Relaxed structures from a DFT study of the gas-phase protolysis RhCl(PF3)2 + CH3CH(CH3)OH → Rh(CH3CH(CH3)O)(PF3)2 + HCl

They can include metastable forms and fragments. Learned potentials proposed many of the starting structures.

A free molecule (3 C, 6 F, 7 H, 1 O, 2 P and 1 Rh atoms, singlet), relaxed in ωB97X-D3(BJ):
20
pbc="F F F"
Rh 0.227 0.69 -0.391
C -1.273 -0.446 1.1
H -1.062 0.657 1.21
H -2.069 -0.597 1.843
H -1.716 -0.672 0.109
C -0.017 -1.3 1.363
H 0.313 -1.1 2.403
C -0.312 -2.788 1.218
H -0.681 -3.006 0.203
H 0.612 -3.363 1.377
H -1.064 -3.122 1.952
O 0.992 -0.903 0.463
F -2.11 2.817 -0.679
P -0.723 2.399 -1.275
F -0.029 3.8 -1.252
F -1.12 2.401 -2.786
F 3.167 1.806 -0.716
P 2.023 1.044 -1.445
F 2.012 1.87 -2.769
F 2.829 -0.188 -1.925

The reactants' complex (3 C, 1 Cl, 6 F, 8 H, 1 O, 2 P and 1 Rh atoms, singlet), relaxed in ωB97X-D3(BJ):
22
pbc="F F F"
Rh -0.141 0.881 -1.128
Cl -1.598 -0.464 -2.346
F -2.599 2.731 -1.789
P -1.074 2.553 -2.013
F -1.037 2.681 -3.558
F -0.618 4.003 -1.648
F 2.308 1.363 0.832
P 1.234 2.088 -0.046
F 2.186 3.059 -0.81
F 0.72 3.103 1.025
C -1.001 -1.158 1.426
H -1.244 -0.089 1.322
H -1.734 -1.73 0.835
H -1.109 -1.44 2.485
C 0.415 -1.441 0.951
H 1.132 -0.813 1.502
C 0.817 -2.902 1.072
H 0.785 -3.218 2.126
H 1.836 -3.06 0.691
H 0.123 -3.545 0.506
O 0.585 -1.024 -0.434
H 0.015 -1.578 -1.001
